First-principles data

Nb3Te4 (space group P63/m), (21-30) surface / r2SCAN / E<sub>surf</sub> 0.59 J m⁻²
HgSiS<sub>3</sub> (space group Pnma), (010)-oriented surface / r2SCAN / E<sub>surf</sub> 0.36 J m⁻²
KNiVO4 (space group R-3), (0001) surface / r2SCAN+U / E<sub>surf</sub> 0.19 J m⁻²
TlAlTeO<sub>6</sub> (space group P321), (03-32)-oriented surface / r2SCAN / E<sub>surf</sub> 1.24 J m⁻²
NiAs2O6 (space group P-31m), (10-11) surface / r2SCAN / E<sub>surf</sub> 1.07 J m⁻²
UHf<sub>3</sub>C<sub>4</sub> (space group P4/nmm), (001)-oriented surface / PBEsol / E<sub>surf</sub> 1.34 J m⁻²
La2Pt2O7 (space group Fd-3m), (110) surface / r2SCAN (remark: may be polar) / E<sub>surf</sub> 1.43 J m⁻²
Cd<sub>6</sub>ZnSb<sub>2</sub>Te<sub>4</sub> (space group C2), (001)-oriented surface / r2SCAN+rVV10 / E<sub>surf</sub> 0.43 J m⁻²
rubidium tantalate (RbTaO<sub>3</sub>) (space group P6<sub>3</sub>/mmc), (10-10)-oriented surface / r2SCAN / E<sub>surf</sub> 0.51 J m⁻²
Li<sub>3</sub>Ta<sub>8</sub>Ir<sub>8</sub>Al<sub>3</sub>Sn<sub>5</sub> (space group Pmm2), (010)-oriented surface / PBEsol (remark: may be polar) / E<sub>surf</sub> 2.22 J m⁻²
NaCa<sub>2</sub>YTe<sub>4</sub> (space group P2/m), (10-1)-oriented surface / r2SCAN+rVV10 (remark: may be polar) / E<sub>surf</sub> 0.56 J m⁻²
Cs<sub>2</sub>SiP<sub>2</sub> (space group Ibam), (110)-oriented surface / r2SCAN+rVV10 / E<sub>surf</sub> 0.23 J m⁻²
Sn2Nb2O7 (space group I-42d), (100) surface / r2SCAN (remark: perhaps lowered by a distortion) / E<sub>surf</sub> 0.44 J m⁻²
NaBa<sub>5</sub>GeBiO<sub>2</sub> (space group Pnnm), (001)-oriented surface / r2SCAN (remark: may be polar) / E<sub>surf</sub> 0.59 J m⁻²
Fe3Al3Si2 (space group P1), (010) surface / r2SCAN / E<sub>surf</sub> 1.79 J m⁻²
Sr<sub>3</sub>Pd<sub>2</sub>B<sub>2</sub>ON<sub>2</sub> (space group I4/mmm), (001)-oriented surface / r2SCAN+rVV10 / E<sub>surf</sub> 0.82 J m⁻²
CsSc<sub>2</sub>S<sub>3</sub> (space group P-3m1), (01-12)-oriented surface / r2SCAN+rVV10 / E<sub>surf</sub> 0.53 J m⁻²
NaCu4Cd2ZnGa4 (space group P4/mbm), (201) surface / r2SCAN / E<sub>surf</sub> 0.84 J m⁻²
LiSrAs (space group P6<sub>3</sub>/mmc), (10-11)-oriented surface / r2SCAN+rVV10 (remark: may be polar) / E<sub>surf</sub> 1.05 J m⁻²
bismuth pyrotitanate (Bi<sub>2</sub>Ti<sub>2</sub>O<sub>7</sub>) (space group Cc), (010)-oriented surface / r2SCAN (remark: perhaps lowered by a distortion) / E<sub>surf</sub> 0.94 J m⁻²
Zr<sub>2</sub>ZnGa<sub>5</sub> (space group I-4m2), (116)-oriented surface / r2SCAN / E<sub>surf</sub> 1.33 J m⁻²
GeTa<sub>4</sub>Te<sub>4</sub> (space group Pbam), (130)-oriented surface / r2SCAN+rVV10 (remark: perhaps lowered by a distortion) / E<sub>surf</sub> 0.17 J m⁻²
Pt<sub>2</sub>MoP<sub>7</sub>F<sub>24</sub> (space group R3m), (12-32)-oriented surface / r2SCAN+rVV10 / E<sub>surf</sub> 0.13 J m⁻²
AgZn<sub>23</sub>O<sub>24</sub> (space group C2/m), (101)-oriented surface / r2SCAN / E<sub>surf</sub> 0.86 J m⁻²
Ga<sub>17</sub>O<sub>21</sub>N<sub>3</sub> (space group Cm), (010)-oriented surface / r2SCAN+rVV10 / E<sub>surf</sub> 1.78 J m⁻²
Pd<sub>3</sub>Ag<sub>3</sub>Zn<sub>2</sub>Al<sub>4</sub> (space group P-3m1), (01-14)-oriented surface / r2SCAN / E<sub>surf</sub> 1.10 J m⁻²
BaPd (space group P6<sub>3</sub>/mmc), (21-30)-oriented surface / r2SCAN / E<sub>surf</sub> 0.61 J m⁻²
quicklime (CaO) (space group P6<sub>3</sub>/mmc), (10-10)-oriented surface / r2SCAN / E<sub>surf</sub> 1.15 J m⁻² [experimental value: CaO (Fm-3m): mean surface energy 1.31 J/m² (296 K, total surface energy, heat of solution)]
chalcopyrite cadmium silicon phosphide, (110)-oriented surface / r2SCAN+rVV10 / E<sub>surf</sub> 0.95 J m⁻²
LiHfCu<sub>4</sub> (space group F-43m), (210)-oriented surface / r2SCAN / E<sub>surf</sub> 1.78 J m⁻²
WPd8 (space group I4/mmm), (110) surface / r2SCAN / E<sub>surf</sub> 1.59 J m⁻²
BaZr<sub>4</sub>N<sub>6</sub> (space group P2/c), (100)-oriented surface / r2SCAN (remark: may be polar) / E<sub>surf</sub> 1.83 J m⁻²